DFT results

At the HSE06 level, Al-site Zn near the a-Al₂O₃/a-InGaZn₄O₇ interface (0.1 Å deep in the a-Al₂O₃ layer measured from interface 2, bonded to 4 O) (remark: one site in one model; the glass itself may hold the carrier; this method missed its lab check) shows a thermodynamic transition level ε(0/-1) relative to the valence band maximum of amorphous InGaZn₄O₇ of 0.83 eV, a trap level (0/-1) below E_C of a-InGaZn₄O₇ of 1.65 eV, a thermodynamic transition level ε(0/-1) relative to the valence band maximum of amorphous Al₂O₃ of 0.92 eV and a trap level (0/-1) below E_C of a-Al₂O₃ of 4.52 eV.

At the TASK level, W substituting for Zn, with H added, near the a-HfO₂/a-InGaZn₄O₇ interface (2.7 angstroms inside the InGaZn₄O₇ (amorphous) from interface 1) (remark: one site in one model; a metastable level in HSE06; the glass itself may hold the carrier; includes a wider rearrangement of the stack; not checked against measurements) shows a thermodynamic transition level ε(+3/+2) relative to the valence band maximum of amorphous InGaZn₄O₇ of 1.85 eV.